Calculated properties

Compound, Space group, Theory, Result
Nb4GaSnC2, No. 187, r²SCAN, formation enthalpy -0.54 eV atom⁻¹
K4Li2TiGe4O13, No. 104, r²SCAN, potassium electric field gradient (Vzz) 1.49 ×10²¹ V/m²; asymmetry parameter of the electric field gradient at K 0.20; unsigned quadrupole coupling constant (QCC) of K 2.17 MHz; maximum potassium nuclear quadrupole resonance (NQR) frequency 1.09 MHz; lithium electric field gradient (Vzz) -0.077 ×10²¹ V/m²; asymmetry parameter of the electric field gradient at Li 0.94